Calculated properties

According to r2SCAN meta-GGA, AuCdPd2 (P4/mmm, No. 123) has a V/N of 16.5 Å^3/atom.
At the r2SCAN meta-GGA level, Ag2GeO4Ra (I222, No. 23) shows a bulk modulus K of 78 GPa.
According to r2SCANh, MoO6PbTi (P3, No. 143) has a theoretical energy gap of 3.09 eV.
According to r2SCAN+U, post-spinel magnesium manganite (Pbcm, No. 57) has a magnetic moment of 0.00 μB/atom. Experiment gives MgMn2O4 (phase not stated) a saturation moment per atom of 0.029 μB (4.2 K, approximate).
At the r2SCAN with the gap of G0W0 from r2SCAN, with independent particles level, Bi2MgO9PbTi2 (P3c1, No. 158) (gap: G0W0, wavelength: 450, height: 90) shows a largest principal refractive index at 450 nm of 2.52.
At the r2SCAN+rVV10 level, the (100) surface of (C2H6)(CH4)(HCl)2(PCl2F) (P-1) shows a γ_surf of 0.06 J m⁻².
At the r2SCAN+U level, F6MnNi (R-3, No. 148) shows a modulus of rigidity of 40 GPa and a Young modulus of 89 GPa.
At the r2SCAN meta-GGA level, rock-salt cobalt(II) oxide (Fm-3m, No. 225) shows a magnetic moment of 0.00 μB/atom.
At the r2SCAN meta-GGA level, N24Ta16Ti3Zr (P312, No. 149) shows a bulk modulus K of 297 GPa.
According to r2SCAN meta-GGA, MgO8W3 (P-1, No. 2) has a modulus of rigidity of 107 GPa and a Young modulus of 277 GPa.
At the GGA-PBEsol level, the CuGaPd2(1 0 1) surface (I4/mmm, No. 139) shows a γ_surf of 1.81 J m⁻².
According to r2SCAN meta-GGA, AlTiN2 (R-3m) has a V/N of 8.9 Å^3/atom.
At the r2SCAN+rVV10 level, YGeSbTe4 (Cm) shows a lattice thermal conductivity κa at 300 K from r2SCAN BTE calculations of 1.47 W/(m·K), a b-axis lattice thermal conductivity at 300 K from the Boltzmann transport equation with r2SCAN of 2.59 W/(m·K), a r2SCAN BTE lattice thermal conductivity along c at 300 K of 0.91 W/(m·K), a thermal-conductivity-weighted median phonon mean free path at 300 K from r2SCAN BTE calculations of 28.0 nm, an isotropic average of the lattice thermal conductivity tensor at 300 K without isotopic disorder (phonon Boltzmann equation, r2SCAN meta-GGA) of 1.70 W/(m·K) and a four-phonon (4ph) share of scattering among the phonons responsible for heat transport at 300 K from the Peierls–Boltzmann equation in r2SCAN of 7.0 %.
At the GGA-PBEsol level, BBeHf2 (Amm2, No. 38) shows a formation enthalpy of -0.42 eV per atom.
According to r2SCAN meta-GGA, BaZn5 (P6/mmm) has a V/N of 19.7 Å^3/atom.
At the r2SCAN meta-GGA level, C3InZr4 (P6_3/mmc, No. 194) (spin-orbit: if heavy) shows a r2SCAN resistivity of a square wire of width 8 nm at 300 K, including any spin-orbit correction of 34.2 μΩ·cm.
According to r2SCAN meta-GGA, N3Ti2Zn (R3m, No. 160) has a magnetic moment of 0.00 μB/atom.
According to HSE06 hybrid DFT, BiO6P2 (Ccce, No. 68) has a theoretical smallest direct gap of 4.13 eV.
At the HSE06+D3 level, SOF2 (P21) shows a V/N of 16.9 Å^3/atom.
According to r2SCAN+rVV10, Ag2AuTaS4 (Pmn21) has a D_calc of 6.86 g/cm3, an energy above the convex hull of competing phases of 76 meV atom⁻¹ and a cohesive energy (E_coh) of 4.30 eV per atom.
According to r2SCAN+rVV10, CdSe4Zn3 (C2, No. 5) has a formation enthalpy of -0.80 eV per atom.
According to r2SCAN meta-GGA, the AuHo(1 1 1) surface (Cmcm, No. 63) has a γ_surf of 1.08 J m⁻².
According to the Boltzmann equation for a metal (on r2SCAN's electron-phonon coupling, with PBEsol's spin-orbit correction), Pt2TeSe2 (R-3m) (spin-orbit: if heavy) (remark: relaxed again to a c axis 10% longer than its try's) has an intrinsic (phonon-limited) resistivity ρe-ph at T = 300 K (r²SCAN plus SOC correction, if any) of 56.11 μΩ·cm and an electron MFP at 300 K (r²SCAN, incl. SOC correction if any) of 7.1 nm.
According to r2SCAN meta-GGA, La4Al3O10 (I4/mmm) has a formation enthalpy of -3.54 eV per atom.
At the r2SCAN meta-GGA level, IrZn2 (I4/mmm, No. 139) shows a magnetic moment of 0.00 μB/atom.
According to r2SCAN meta-GGA, the La4O9Sr3(2 2 -1) surface (Cc, No. 9) has a γ_surf of 0.87 J m⁻².
According to Boltzmann equation in r2SCAN, Nd2NiO5Pd (P2/m, No. 10) (temperature: 300) has an average lattice thermal conductivity at 300 K from the Boltzmann transport equation with r2SCAN of 7.55 W/(m·K), a r2SCAN phonon thermal conductivity κph in the direction of poorest heat conduction at 300 K of 6.80 W/(m·K), an anisotropy factor κ_lat(max)/κ_lat(min) at T = 300 K from the BTE with the r2SCAN meta-GGA of 1.31, a ⟨Γ/ω⟩ (phonon BTE, r2SCAN, 300 K) of 1.13 % and a proportion of κL due to wave-like phonon tunnelling at 300 K (Boltzmann equation, r2SCAN) of 4.36 %.
According to r2SCAN+U, Cu3Ta7O19 (P63/mcm) has a D_calc of 8.85 g/cm3 and an energy above the convex hull of competing phases of 35 meV atom⁻¹.
According to HSE06 hybrid DFT, AlGeO3 (P-3, No. 147) has a formation enthalpy of -2.27 eV per atom.
At the HSE06 hybrid DFT level, Bi2La4Mn2O4Te (I4/mmm, No. 139) shows a theoretical smallest direct gap of 1.27 eV, a D_calc of 7.21 g/cm3 and an energy above the convex hull of competing phases of 9 meV atom⁻¹.
According to strained cells' levels (r2SCAN, without spin-orbit coupling), InRbSb4 (C2, No. 5) (temperature: 600, bands: hse06, carriers: electrons, doping: 19) has a deformation potential Ξ of the conduction band of 1.9 eV.
According to r2SCAN+rVV10, the BiInSe2(1 0 0) surface (P4/mmm, No. 123) has a γ_surf of 0.28 J m⁻².